PBEsol predicts that NiHf₂P (P2₁/m) has a unit-cell edge length a of 5.132 angstrom, a b-axis length of 3.563 angstrom, a unit-cell parameter c of 7.342 angstrom, a density ρ of 11.75 g/cm^3, a mean nearest-neighbor separation of 2.458 angstrom and a conventional-cell β of 109.8 deg.

HSE06 predicts that Cd substituting for Sc (4-fold site) in CaMgSc4O8 (R3m) (1 in 16) has a theoretical max. energy gap near EF of 5.185 eV, a theoretical highest occupied to lowest unoccupied eigenvalue gap of 0.000 eV, a net spin magnetic moment per cell of 1 μ_B and a largest atomic spin magnetic moment of 0.144 μ_B.

HSE06 gives a neutral I self-interstitial (Iᵢ) in NiSc₇I₁₂ (R-3) (40-atom cell) a net spin magnetic moment per cell of 1 μ_B and a largest atomic spin magnetic moment of 0.644 μ_B.

MACE-MPA-0 (machine-learned potential) predicts that V₄MnTi₇Zr₄ (I4mm) has a K0 of 101 GPa.

r2SCAN+SOC gives a Pd dopant on a Ti site (Pd(Ti)) in α-AuTi (1 in 16) (remark: doubtful: it includes the strain energy of another functional's geometry) an energy of substitution of 1.01 eV.

rVV10 gives a Cd dopant on a Ge site (Cd(Ge)) in alpha-GeSe (1 in 16) an energy of substitution of -0.01 eV.

PBEsol gives a neutral missing N atom (v(N)) (next to 1 Al and 3 Ga) in AlGa₆InN₈ (F-43m) (32-atom cell, from the pure elements) an energy of formation of 4.16 eV.

PBEsol predicts that VNb₂Ti (F-43m) has a K0 of 164 GPa.